Computed values

a-In–Ga–Zn–O with cation ratio In:Ga:Zn = 1:1:2, O atom (bonded to 1 In, 1 Ga and 2 Zn; 3.58 Å from the defect) at interstitial H (charge -1; as H on metal; nearest metals Ga at 1.7 Å, In at 1.9 Å, Zn at 2.7 Å, In at 3.1 Å and Zn at 3.2 Å); r2SCAN (remark: not checked against measurements; a learned potential made the glass; usually not the lowest form at this charge; without the cell's charged background, about 0.2 eV higher per unit of positive charge; with the core hole its sign may differ); initial-state O 1s binding-energy shift (relative to its element's mean in the defect-free film): 0.10 eV; initial-state O 1s binding-energy shift (relative to the same atom without the defect): -0.16 eV
amorphous InGaZnO4 quenched at 270 K/ps, O atom (bonded to 2 Ga and 1 Zn; 2.62 Å from the defect) at interstitial H (charge -1; as H on metal; nearest metals Zn at 1.6 Å, Ga at 2.4 Å, Ga at 2.6 Å, Zn at 3.3 Å and Zn at 3.4 Å); r2SCAN (remark: not checked against measurements; a learned potential made the glass; usually not the lowest form at this charge; includes a lasting rearrangement of the glass; without the cell's charged background, about 0.2 eV higher per unit of positive charge; with the core hole its sign may differ); initial-state O 1s binding-energy shift (relative to its element's mean in the defect-free film): 0.28 eV; initial-state O 1s binding-energy shift (relative to the same atom without the defect): 0.06 eV
a-In–Ga–Zn–O with cation ratio In:Ga:Zn = 10:1:1, O atom (bonded to 4 In; 3.12 Å from the defect) at an O vacancy (charge +2; the missing O was bonded to 3 In and 1 Zn; nearest metals In at 2.5 Å, In at 2.5 Å, In at 2.6 Å, Zn at 2.7 Å and In at 3.3 Å); r2SCAN (remark: not checked against measurements; a learned potential made the glass; without the cell's charged background, about 0.2 eV higher per unit of positive charge; with the core hole its sign may differ); initial-state O 1s binding-energy shift (relative to its element's mean in the defect-free film): 0.28 eV; initial-state O 1s binding-energy shift (relative to the same atom without the defect): 0.23 eV
amorphous In-Ga-Zn oxide (In:Ga:Zn = 2:1:2), O atom (bonded to 2 In and 2 Zn; 3.35 Å from the defect) at interstitial H (charge -1; as a hydroxyl; nearest metals Zn at 2.3 Å, Zn at 2.4 Å, In at 2.5 Å, In at 2.7 Å and In at 3.3 Å); r2SCAN (remark: not checked against measurements; a learned potential made the glass; metals trap two of the electrons, and in HSE06 such forms are almost never as stable as charge +1; includes a lasting rearrangement of the glass; without the cell's charged background, about 0.2 eV higher per unit of positive charge; with the core hole its sign may differ); initial-state O 1s binding-energy shift (relative to its element's mean in the defect-free film): 0.21 eV; initial-state O 1s binding-energy shift (relative to the same atom without the defect): 0.07 eV